Simulation summary

Sn₂Au₃Ni₃ (P-6m2, hexagonal) was studied in optB86b-vdW (remark: doubtful: it includes the strain energy of another functional's geometry), where its ΔH_f equals 0.0 eV/atom.
Within SCAN, HfLaNO₂ (I2₁2₁2₁, orthorhombic) (remark: doubtful: it includes the strain energy of another functional's geometry) is found to have a ΔH_f of -3.2 eV/atom.
Ga₂PbO₄ (Cc, monoclinic) was studied in LDA (remark: doubtful: it includes the strain energy of another functional's geometry), where its ΔH_f equals -1.8 eV/atom.
A 2D slab of BiSbTe₃ was studied in MACE-MPA-0 (machine-learned potential), where its ΔH_f equals -0.2 eV/atom.
TaCrCN (P3m1) was studied in PBEsol, where its ΔH_f equals -0.5 eV/atom.
Within MACE-MPA-0 (machine-learned potential), Al2InGaO6 (P-6m2) is found to have a ΔH_f of -2.1 eV/atom.
AlW₃C₂ (P6₃/mmc, hexagonal) was studied in PET-OMat-S (machine-learned potential), where its ΔH_f equals 0.1 eV/atom.
Ni₃Pd₃FeMn (P4mm, tetragonal) was studied in WC (remark: doubtful: it includes the strain energy of another functional's geometry), where its ΔH_f equals -0.1 eV/atom.
Within LDA, AgCoSi₂ (Pmn2₁, orthorhombic) (remark: doubtful: it includes the strain energy of another functional's geometry) is found to have a ΔH_f of -0.1 eV/atom.
Within PET-OMat-S (machine-learned potential), Ca₃SiSe (P3m1, trigonal) is found to have a ΔH_f of -0.8 eV/atom.
Within PBEsol, Hg₄CdS₅ (R3m, rhombohedral) is found to have a ΔH_f of -0.3 eV/atom.
Within PBE, GaSc₂N₃ (I4/mmm, tetragonal) (remark: doubtful: it includes the strain energy of another functional's geometry) is found to have a ΔH_f of -1.2 eV/atom.
HfWTe₄ (P-6m2, hexagonal) was studied in PET-MAD-S 1.6 (machine-learned potential) (remark: doubtful: it includes the strain energy of another functional's geometry), where its ΔH_f equals -0.4 eV/atom.
Within PBEsol, SnGeSi₁₄ (P-42m, tetragonal) is found to have a ΔH_f of 0.0 eV/atom.
MoGePt (I4mm) was studied in PBEsol, where its ΔH_f equals -0.1 eV/atom.
In7PAs6 (R3m) was studied in r2SCAN (remark: doubtful: it includes the strain energy of another functional's geometry), where its ΔH_f equals -0.4 eV/atom.